First-principles data

Within HSE06 ΔSCF on r2SCAN geometries, an In atom (with a share of the trapped electrons; neighbours O at 2.13, 2.15 and 2.17 Å; nearest metal Zn at 2.71 Å; 2.02 Å from the defect) at an O vacancy holding one H (charge -1; as H on metal; the missing O was bonded to 2 In, 1 Ga and 1 Zn; nearest metals Zn at 1.8 Å, Ga at 1.9 Å, In at 2.0 Å, In at 2.6 Å and In at 3.8 Å) in amorphous InGaZnO4 of low density (5.24 g/cm³) (remark: not checked against measurements; a learned potential made the glass; it may ionize in a larger cell; metals trap two of the electrons, and in HSE06 such forms are almost never as stable as charge +1; without the cell's charged background, about 0.2 eV higher per unit of positive charge) is found to have a XPS chemical shift ΔE_b of the In 3d level relative to its mean in the defect-free film of -0.82 eV.